Computed values

compound & case & theory & remark & ionization energy [eV] \\
\hline
CuInTe2 & sheet & HSEsol & - & 5.4 \\
GeSb$_2$Se$_2$Te$_2$ & sheet, in-plane ε$_{xx}$ = ε$_{yy}$ = -0.75% & TPSS & doubtful & 5.6 \\
Ba$_3$SnO$_4$ & sheet & PBE & doubtful & 3.4 \\
SnSSe & sheet, +1.5% uniaxial strain in its plane, at right angles to a shortest lattice vector, other dimensions held & PBE & doubtful & 6.4 \\
Ge$_5$SiP$_6$ & sheet, in-plane ε$_{xx}$ = ε$_{yy}$ = +2.4% & PBE & - & 5.9 \\
WSSe & sheet & PBE & doubtful & 5.8 \\
W$_2$S$_3$Se & sheet, uniaxial strain of +4% parallel to the shortest primitive vector, no Poisson relaxation & PBE & doubtful & 5.3 \\
SnI2 & sheet, on the lattice of GeI2 & PBEsol & - & 5.4 \\
Pb$_2$Sn$_2$I$_7$Br & sheet, in-plane ε$_{xx}$ = ε$_{yy}$ = +1% & HSE06 & doubtful & 6.7 \\
WSTe & sheet & HSE06 & doubtful & 4.7 \\
cadmium(II) bromide & sheet & r2SCAN+rVV10 & - & 7.6 \\
MoW$_3$S$_2$Se$_6$ & sheet, in-plane ε$_{xx}$ = ε$_{yy}$ = +1% & r2SCAN+rVV10 & doubtful & 5.7 \\
GeBi$_2$Te$_4$ & sheet, in-plane uniaxial ε = +0.5%, ⊥ shortest lattice translation & revPBE & doubtful & 4.6 \\
tungsten disulphide & sheet & HSE06 & - & 6.1 \\
Sb2Se2Te & sheet & PBE+D3(BJ) & doubtful & 5.4 \\
BiAsN$_2$F$_2$ & sheet & PBE+D3(BJ) & - & 6.0 \\
GeSb$_2$S$_4$ & sheet, in-plane ε$_{xx}$ = ε$_{yy}$ = -0.5% & rev-vdW-DF2 & doubtful & 6.2 \\
lithium bromide & sheet, in-plane ε$_{xx}$ = ε$_{yy}$ = +3.2% & HSE06@PBE & - & 8.0 \\
In$_2$SeS & sheet & PBE & doubtful & 6.3 \\
lead(II) selenide & sheet & MS2 & - & 4.4 \\
GeS & sheet & PBE+SOC & doubtful: it relaxed to a cell whose proportions differ from the given one's by over 8% & 5.1 \\
InGaSSe & sheet & HSE03 & - & 6.4 \\
ReMo$_2$NbS$_8$ & sheet, strained +3% along both in-plane axes & PBE & - & 5.4 \\
GeSe & sheet, +3% biaxial strain in its plane & HSE06@PBE & - & 4.9 \\
Al3TeSeS & nanosheet & HSE06@PBE & - & 6.1 \\
ScSbTe$_3$ & sheet & LDA & - & 5.5 \\
indium(II) telluride & sheet & PBEsol & - & 5.1 \\
cuprous iodide & sheet, in-plane uniaxial ε = +3%, ⊥ shortest lattice translation & PBE & - & 4.8 \\
W$_2$HfS$_3$Se$_3$ & sheet & PBE & doubtful & 5.7 \\
SrSbSe$_2$F & sheet & r²SCAN & - & 4.8 \\
BaSn$_3$O$_4$ & sheet & HSE06 & doubtful & 5.9 \\
Sc$_2$BiSbSe$_4$Te$_2$ & sheet, in-plane ε$_{xx}$ = ε$_{yy}$ = -1% & HSE06 & doubtful & 4.7 \\